First-principles data

gaseous acnac, name: the neutral radical of the 4-methylamino-3-penten-2-onato ligand by G0W0@ωB97X-D3(BJ)//ωB97X-D3(BJ) (remark: not checked against measurements) => binding energy of the occupied level numbered 7 from the HOMO, degenerate sets counted once 11.8 eV, binding energy of the occupied level numbered 8 from the HOMO, degenerate sets counted once 12.7 eV, binding energy of the occupied level numbered 9 from the HOMO, degenerate sets counted once 13.2 eV, binding energy of the occupied level numbered 10 from the HOMO, degenerate sets counted once 13.8 eV, binding energy of the occupied level numbered 11 from the HOMO, degenerate sets counted once 14.2 eV, binding energy of the occupied level numbered 12 from the HOMO, degenerate sets counted once 14.3 eV
gaseous CHCl2Br, name: bromodichloromethane by G0W0@ωB97X-D3(BJ)//ωB97X-D3(BJ) (remark: not checked against measurements) => binding energy of the occupied level numbered 7 from the HOMO, degenerate sets counted once 21.2 eV, binding energy of the occupied level numbered 8 from the HOMO, degenerate sets counted once 25.3 eV, binding energy of the occupied level numbered 9 from the HOMO, degenerate sets counted once 25.6 eV, binding energy of the occupied level numbered 10 from the HOMO, degenerate sets counted once 28.7 eV